Calculated properties

Nb3Co20C6 (Fm-3m); DFT-PBE; highest spin magnetic moment among all atomic sites 1.000 μ_B
Ca2LaRuO6 (R-3, no. 148), in the unit cell of Sr2LaRuO6; AM05; highest spin magnetic moment among all atomic sites 1.885 μ_B
LaBi2FeO6 (R3); DFT-PBEsol; highest spin magnetic moment among all atomic sites 4.115 μ_B
K2CuCl4 (P4/mmm, no. 123); hybrid DFT (HSE06) (remark: not the ground state); highest spin magnetic moment among all atomic sites 0.592 μ_B
CsRb2FeF5 (P4/mbm, no. 127); PBE+U; highest spin magnetic moment among all atomic sites 3.770 μ_B
CsMnCl3 (R3m); PW91; highest spin magnetic moment among all atomic sites 4.275 μ_B
NaFeO2 (C2/m, no. 12), +0.8% equibiaxial strain in (100); DFT-PBE; highest spin magnetic moment among all atomic sites 3.820 μ_B; ΔE vs. the undeformed cell 0.595 meV atom⁻¹; avg. in-plane stress (+ = tension) 1.573 GPa [experiment: unstrained NaFeO2 (β, Pna21): ordered moment 4.2 μB (for Fe, 290 K)]
VSSe, two-dimensional (2D) nanosheet, in the unit cell of MoSSe; DFT-PBEsol; highest spin magnetic moment among all atomic sites 0.684 μ_B
MgNiMn3O8 (R-3m, no. 166); PBE+U; highest spin magnetic moment among all atomic sites 3.200 μ_B
Cu6MnO8 (Fm-3m, no. 225); DFT (r2SCAN); highest spin magnetic moment among all atomic sites 4.160 μ_B
YMn4Pd3O12 (Im-3, no. 204); DFT (r2SCAN); highest spin magnetic moment among all atomic sites 3.400 μ_B
CsCrS2 (R-3m, no. 166); PW91+U; highest spin magnetic moment among all atomic sites 3.033 μ_B